Calculated properties

TASK predicts that Mg substituting for Al near the a-Al2O3/a-InGa3Zn2O8 interface (z = 0.0 Å into a-InGa3Zn2O8 (z = 0 at interface 1), bonding neighbors: 5 O) (remark: one site in one model; one charge is only metastable; the glass itself may hold the carrier; the same calculation in HSE06 missed its lab check) has a thermodynamic charge-state transition energy (0/-1) measured from the valence band top of amorphous InGa3Zn2O8 of -0.22 eV.

HSE06 predicts that Zn on Hf's site near the interface of amorphous HfO2 on amorphous InGa3Zn2O8 (0.1 Å into the amorphous InGa3Zn2O8 from interface 1, at a site bonded to 6 O) (remark: one site in one model; a metastable level; includes a wider rearrangement of the stack; not converged with the cell's size; its depth differs with its charge; this method missed its lab check) has a thermodynamic charge-state transition energy (-1/-2) measured from the valence band top of amorphous InGa3Zn2O8 of 1.57 eV, an E_CBM(a-InGa3Zn2O8) − ε(-1/-2) of 1.29 eV, a thermodynamic charge-state transition energy (-1/-2) measured from the valence band top of amorphous HfO2 of 1.01 eV and an E_CBM(a-HfO2) − ε(-1/-2) of 4.54 eV.